crystal, symmetry, case, functional, result
Li3Cu3Mg15Ni16TaO38, R3, temperature: 300, Boltzmann equation in r²SCAN+U, "mean width of the phonons, as a share of their frequency, in r2SCAN+U at 300 K 1.8 %"
Sr4HgMn2O9, P321, temperature: 300, Boltzmann equation in r²SCAN+U, "mean width of the phonons, as a share of their frequency, in r2SCAN+U at 300 K 2.8 %; share of the lattice thermal conductivity that is tunnelling between modes at 300 K by the Boltzmann equation in r2SCAN+U 26.43 %"
CuSO4, Pnma, temperature: 300, Boltzmann equation in r²SCAN+U, "mean width of the phonons, as a share of their frequency, in r2SCAN+U at 300 K 3.3 %; share of the lattice thermal conductivity that is tunnelling between modes at 300 K by the Boltzmann equation in r2SCAN+U 18.28 %"
La2MnHfO6, P2_1/c, temperature: 300, Boltzmann equation in r²SCAN+U, "mean width of the phonons, as a share of their frequency, in r2SCAN+U at 300 K 3.7 %; share of the lattice thermal conductivity that is tunnelling between modes at 300 K by the Boltzmann equation in r2SCAN+U 15.89 %"